First-principles data

compound, space group, theory, result
AlPdNiZr, "P-3m1, no. 164", r²SCAN, colour CIELAB (L*) 72; colour CIELAB (a*) -3; colour CIELAB (b*) -3; colour CIELAB (C*) 4
NdIG (Fe5Nd3O12), -, r2SCAN+U, nearest neighbours (Fe–O) 1.88 Å; nearest neighbours (Nd–O) 2.43 Å